Calculated properties

## Si(110)–H (one H per top Si atom) modified by 9.6 nm⁻² of added H, recoil ejection of SiH3 from the surface, SiH3 recoiling as a unit along the outward normal, bound to the surface by 1 Si–Si bond, its Si initially 2.44 Å below the uppermost atom, 1.25 nm² supercell at 0 K
r2SCAN meta-GGA results
length of its Si-Si bond to the surface (before the kick): 2.34 Å
average length of the Si-H bonds within the group before the kick: 1.49 Å
net Bader charge on the group before the kick: -0.01 e